At the r²SCAN+rVV10 level, ZrTe(10-10) [P-6m2] grown on ScSe(100) [Fm-3m] shows a work of separation of 0.988 J/m², a shortest distance across of 3.03 Å and a contact potential of 1.63 eV.